First-principles data

reaction Ta((CH3)3CN)(N(CH3)2)2(NH)* → Ta((CH3)3CN)(N(CH3)2)2* + NH* on N-terminated ε-TaN(10-11)
functional: rev-vdW-DF2
r(Ta···N) of the scissile bond in the transition structure: 2.79 Å
absolute value of the transition-state imaginary frequency, frozen slab: 221 cm^-1
q_ads(TS), net Bader charge: -0.85 e
ZPE correction to Ea,fwd: -0.03 eV

reaction Ta(N(CH3)2)2* → Ta(N(CH3)2)* + N(CH3)2* on Si-terminated TaSi2(10-12)
functional: rev-vdW-DF2
r(Ta···N) of the scissile bond in the transition structure: 3.88 Å
absolute value of the transition-state imaginary frequency, frozen slab: 35 cm^-1
q_ads(TS), net Bader charge: 0.06 e
ZPE correction to Ea,fwd: -0.03 eV